{"compound": "V_O with added H near the a-SiO2/a-InGaZnO4 interface", "system": "0.7 Å into the a-InGaZnO4 from interface 2", "method": "r²SCAN", "remark": "one site in one model; one charge is only metastable; the glass itself may hold the carrier; the passivant doesn't stay bonded at the defect; includes a wider rearrangement of the stack; its depth differs with its charge; the same calculation in HSE06 missed its lab check", "transition level above valence band of amorphous InGaZnO4 (+3/+1) [eV]": 2.00}
{"compound": "gas-phase reaction CH3CH(CH3)NCCH2 → CH3CHCH3 + CH2CN", "method": "rev-vdW-DF2//PBE0-D3(BJ)", "remark": "not checked against measurements", "reaction enthalpy at 298 K [kJ/mol]": 231.2}
{"compound": "clean Si0.5Ge0.5(001)-(2×1) at the in-plane lattice constant of Si (−2.0% strain)", "system": "reaction Si2H6(g) → Si2H5* + H* (dissociative adsorption) at the two atoms of one dimer (bare Si and bare Si), 2.36 nm² supercell", "method": "transition-state theory on rev-vdW-DF2//r²SCAN+rVV10", "remark": "r2SCAN+rVV10 missed its lab check on barriers; one random arrangement of the alloy", "log10 of the rate constant of crossing the barrier in s⁻¹ (from the adsorbed state, 800 °C)": 10.7, "log10 of the rate constant of crossing the barrier in s⁻¹ (from the adsorbed state, 1000 °C)": 10.9}
{"compound": "amorphous SiO2 slab bearing 4.1 OH per square nanometer of surface", "system": "gain peak (mostly the antisymmetric deformation of CH3 bonded to Si) in the infrared difference spectrum (after less before, reacting groups only, field normal to the surface, 20 cm-1 line width) of the step O-H* + SiMe3(OEt) → O-SiMe3* + EtOH, 1.5 nm² surface cell", "method": "r²SCAN+rVV10", "remark": "not checked against measurements; one small patch, and a learned potential made the glass; the product may have lower forms", "infrared intensity gained (per cell, as that of one line of the same height) [km/mol]": 6.8}